Calculations on the (110) surface of CdGeN2 in I-42d (8.6 Å film) with PBEsol+D3(BJ) yield a conduction band minimum below the vacuum level of 4.66 eV.
Calculations on a 2D sheet of indium(III) sulfide (In2S3) in Pbam (number of layers: 1) with mTASK yield a conduction band minimum below the vacuum level of 3.63 eV.
Calculations on the (11-20) surface of Li4ZnN2 in R-3m (7.2 Å film) with HSEsol yield a conduction band minimum below the vacuum level of 2.14 eV.
With BEEF-vdW, we obtain for the BeZnS2(010) surface in Cm (t_film = 7.2 Å) a conduction band minimum below the vacuum level of 3.22 eV.